Q: What does r2SCAN+rVV10 give for Nb/N co-doped ZrO2 (antipolar o-phase, Pbca, 12.5% Nb on cation sites, 6.25% N on anion sites) (stress-free, one quasi-random Zr28Nb4O60N4 cell)?
A: The mean Bader charge on Nb atoms is 2.77 e, the mean Bader charge on Zr atoms is 2.68 e, the mean Bader charge on N atoms is -1.55 e and the mean Bader charge on O atoms is -1.33 e.

Q: What does r2SCAN+rVV10 give for HfO2 (polar orthorhombic, No. 29) doped with Ba and Nb on 3.12% and 6.25% of the cation sites respectively (stress-free, one quasi-random Hf29Nb2BaO64 cell)?
A: The mean Bader charge on Nb atoms is 2.88 e, the mean Bader charge on Hf atoms is 2.73 e, the mean Bader charge on Ba atoms is 1.54 e and the mean Bader charge on O atoms is -1.35 e.